DFT results

Q: What does an optimally tuned hybrid (PBE-based, with a spin-orbit correction) give for ordered In₀.₂₅Ga₀.₇₅N (Pmn2₁)?
A: The calculated excess of the least direct gap over the band gap, by the optimally tuned hybrid is 0.00 eV.

Q: What does r2SCAN meta-GGA give for the (11-20) surface of Cd2SeS (R3m)?
A: The ionization energy is 6.1 eV.